DFT results

At the revTPSS level, NbCoNiAl [#216] (remark: doubtful: the cell isn't fully relaxed) shows a single-crystal elastic constant C12 of 189.7 GPa, a single-crystal elastic constant C44 of 112.1 GPa, a highest spin moment of any atom of 0.899 Bohr magnetons, a Poisson's ratio (Voigt–Reuss–Hill average) of 0.382, a longitudinal sound velocity v<sub>l</sub> (polycrystalline) of 5.923 km/s and a transverse wave speed c<sub>T</sub> in a polycrystalline solid of 2.590 km/s.
At the r2SCAN+SOC level, RbK2P [P4/mmm] (P4/mmm-type order, 67% pairs of dissimilar atoms) (remark: doubtful: it includes the strain energy of another functional's geometry) shows an E − E(Fm-3m ordering) of 249.0 meV per atom.
At the MACE-MPA-0 (machine-learned potential) level, Fe<sub>2</sub>Pt<sub>7</sub> [#162] (+1.5% uniaxial strain along [0001]) shows a volume of 15.1 Å^3/atom.
According to r2SCAN+rVV10, GeSb<sub>4</sub>Se<sub>7</sub> [#164] has a volume of 26.3 Å^3/atom.
At the MACE-MPA-0 (machine-learned potential) level, copper(I) phosphate [#215] (remark: without LO-TO splitting) shows a top zone-centre optical mode of 905 1/cm.
At the DFT (PBEsol) level, Hf<sub>2</sub>CAs [#194] shows a computed E<sub>g</sub> of 0.00 eV.
At the WC level, BaSrCo4P8 [P4/mmm] shows a D(E) averaged from about 0.4 eV below to about 0.4 eV above E<sub>F</sub> of 0.583 states/eV per atom.
At the PET-OMat-S (machine-learned potential) level, Sn<sub>3</sub>Cd<sub>4</sub>SeTe<sub>6</sub> [#12] shows a shear modulus (VRH average) of 19.23 GPa, a Young's modulus (Voigt–Reuss–Hill average) of 49.63 GPa, a Poisson's ratio (Voigt–Reuss–Hill average) of 0.291, a longitudinal sound velocity v<sub>l</sub> (polycrystalline) of 3.150 km/s, a transverse wave speed c<sub>T</sub> in a polycrystalline solid of 1.711 km/s and a Debye temperature from elastic constants of 183.3 K.
According to DFT (PBEsol), CaRhIn [#62] has an incompressibility of 79 GPa.
According to DFT (PBEsol), Hf6WSi [Pm-3] has a D(E) averaged from about 0.2 eV below to about 0.2 eV above E<sub>F</sub> of 1.507 states/eV per atom.
According to DFT (PBEsol), Fe<sub>2</sub>YO [#74] (-0.5% uniaxial strain along [010]) has a lattice parameter a of 4.880 angstrom, a length of lattice vector b of 6.951 angstrom, a cell length c of 6.546 angstrom, a calculated density of 6.478 g/cc, a nearest-neighbor distance averaged over all atoms of 1.996 angstrom and a minimum distance from O to its nearest neighbors of 1.743 angstrom.
At the MACE-MPA-0 (machine-learned potential) level, AgFeBr<sub>2</sub>I<sub>2</sub> [#5] (remark: doubtful: it relaxed to a cell whose proportions differ from the given one's by over 8%) shows a volume of 39.3 Å^3/atom.